Calculated properties

DFT (r2SCAN) run on magnesium hafnium zirconium nitride (Mg3HfZr2N6) in C2/m, #12 finished: elastic constant (C44) = 109 GPa, elastic constant (C55) = 168 GPa, elastic constant (C66) = 171 GPa, elastic constant (C15) = -5.0 GPa, elastic constant (C25) = 20.9 GPa, elastic constant (C35) = 44.4 GPa
DFT (r2SCAN) run on TbNi2B2C in I4/mmm finished: elastic constant (C11) = 306 GPa, elastic constant (C12) = 147 GPa, elastic constant (C13) = 146 GPa, elastic constant (C33) = 271 GPa, elastic constant (C44) = 66.8 GPa, elastic constant (C66) = 139 GPa
r²SCAN+rVV10 run on barium tantalum sulfide (BaTa2S6) in C2/m, #12 finished: elastic constant (C44) = 11.0 GPa, elastic constant (C55) = 19.6 GPa, elastic constant (C66) = 23.6 GPa, elastic constant (C15) = 18.3 GPa, elastic constant (C25) = 9.1 GPa, elastic constant (C35) = -4.7 GPa
DFT (r2SCAN) run on barium yttrium bismuth oxide (Ba3YBi2O9) in P-3m1, #164 finished: elastic constant (C11) = 217 GPa, elastic constant (C12) = 73.5 GPa, elastic constant (C13) = 83.1 GPa, elastic constant (C33) = 203 GPa, elastic constant (C44) = 80.0 GPa, elastic constant (C14) = -14.2 GPa
DFT (r2SCAN) run on tetragonal tungsten bronze K2LaNb5O15 in P4/mbm, #127 finished: elastic constant (C11) = 286 GPa, elastic constant (C12) = 98.7 GPa, elastic constant (C13) = 90.8 GPa, elastic constant (C33) = 391 GPa, elastic constant (C44) = 67.6 GPa, elastic constant (C66) = 108 GPa
DFT (r2SCAN) run on barium iridium boride (BaIr2B2) in I4/mmm, #139 finished: elastic constant (C11) = 300 GPa, elastic constant (C12) = 104 GPa, elastic constant (C13) = 35.7 GPa, elastic constant (C33) = 137 GPa, elastic constant (C44) = 32.3 GPa, elastic constant (C66) = 148 GPa
DFT (r2SCAN) run on ZrCoGa2 intermetallic in Cmcm, #63 finished: elastic constant (C44) = 87.3 GPa, elastic constant (C55) = 133 GPa, elastic constant (C66) = 57.5 GPa
DFT (r2SCAN) run on TiTaAu4 in P4/mmm finished: elastic constant (C11) = 221 GPa, elastic constant (C12) = 121 GPa, elastic constant (C13) = 147 GPa, elastic constant (C33) = 196 GPa, elastic constant (C44) = 70.9 GPa, elastic constant (C66) = 42.4 GPa